DFT results

compound  symmetry  system  theory  remark  isotropic ⁶⁹Ga hyperfine coupling a [MHz]  axial ⁶⁹Ga hyperfine coupling b (A∥ = a + 2b) [MHz]
beta-gallium sesquioxide  -  K substituting for Ga (KGa), charge +1, spin 3/2, on the Ga site with 4 O at a mean 1.84 Å, about C1 symmetry, nucleus: Ga with 6 O at 1.88 to 2.11 Å, 5.07 Å from the atom with the most spin  HSE  a lower, rearranged state exists; the isotropic part lacks core polarization  -32.5  -0.58
wurtzite gallium mononitride  -  Cd–Sn complex (CdGa–SnGa), charge +1, spin 1/2, about Cs symmetry, nucleus: Ga with 4 N at 1.93 to 1.95 Å, 1.95 Å from the atom with the most spin, mean of 2 alike  DD-PBE0 on HSE06 geometries  the isotropic part lacks core polarization  -80.5  1.67
zinc blende gallium monophosphide  F-43m  O–vacancy complex (OP–VGa), charge 0, spin 1, about C3v symmetry, nucleus: Ga with 4 P at 2.36 to 2.37 Å, 4.65 Å from the atom with the most spin, mean of 3 alike  r2SCAN on HSE06 geometries  the isotropic part lacks core polarization; in a test radical the isotropic part was over 25% off the all-electron value  -5.49  -0.19
zinc-blende GaAs  F-43m  C on As's site next to a vacancy of As, charge -1, spin 1/2, about C1 symmetry, nucleus: Ga with 3 As at 2.50 to 2.61 Å and 1 Ga at 2.84 Å, 3.56 Å from the atom with the most spin  PBEsol on HSE06 geometries  this charge is never the stable one; the isotropic part lacks core polarization  247  6.53